{"formula": "monoclinic ordered MoS0.75Te1.25", "sg": "Pm, monoclinic", "xc": "PBE+D3(BJ)", "volume [Å³ per atom]": 22.2}
{"formula": "trigonal GaAlAsSb", "sg": "P3m1, trigonal", "xc": "LDA", "volume [Å³ per atom]": 25.0}